Within sX-LDA, a (100) surface slab of InAl2P2As (≈8-Å-thick layer with the outermost As substituted by N, indices in the ordered crystal's lattice basis) is found to have a calculated direct band gap of 0.733 eV.
Within HISS, the (0 1 0) face of orthorhombic LaYPt2 (Amm2, no. 38) (7.6 Å thick) (remark: doubtful: it includes the strain energy of another functional's geometry) is found to have a surface formation energy of 1.20 J m⁻².
Within DFT-LDA, triclinic In4Ga3Te6Se (P-1, no. 2) is found to have a density of electronic states g(E) within roughly 0.4 eV on either side of the Fermi level of 0.446 states/eV per atom.
A free-standing 2D crystal of monoclinic HfVS2Se2 (C2/m, no. 12) (1-layer slab) was studied in r2SCAN+D3(BJ), where its magnetic moment per atom equals 0.18 μB per atom.